{"compound": "monoclinic CaSi2O5", "method": "r²SCAN", "first-step gravimetric water uptake from ice, relative to the starting solid [%]": 4.1}
{"compound": "V2SiO5", "space_group": "Fddd", "method": "r²SCAN", "first-step gravimetric water uptake from ice, relative to the starting solid [%]": 8.6}
{"compound": "TiAlLaSrO6", "space_group": "F-43m", "method": "r²SCAN", "first-step gravimetric water uptake from ice, relative to the starting solid [%]": 9.1}